compound; space group; system; theory; remark; isotropic ²⁷Al HFCC [MHz]; b(²⁷Al) = (A_∥ − A_iso)/2 [MHz]
wurtzite AlN; P63mc; Be on Al's site next to C on N's site, charge -1, spin 1/2, about C3v symmetry, nucleus: Al with 4 N at 1.89 to 1.90 Å, 4.79 Å from the atom with the most spin, mean of 3 alike; PBEsol on HSE06 geometries; the isotropic part lacks core polarization; 9.34; 1.28
α-Al2O3; R-3c; Zn on Al's site next to Zn on Al's site, charge 0, spin 1, about Ci symmetry, nucleus: Al with 6 O at 1.84 to 2.00 Å, 1.85 Å from the atom with the most spin, mean of 2 alike; HSE; "HSE06, which gave the structure, may spread the hole too far; the isotropic part lacks core polarization"; -10.2; 0.60